{"formula": "L12 PtFe3(111) surface", "case": "film thickness 6.5 Å", "xc": "PBE", "surface energy per unit area [J m-2]": 1.90}
{"formula": "LaRu2P2(101) surface", "sg": "I4/mmm, tetragonal", "case": "film thickness 3.8 Å", "xc": "MACE-MPA-0 (machine-learned potential)", "surface energy per unit area [J m-2]": 1.37}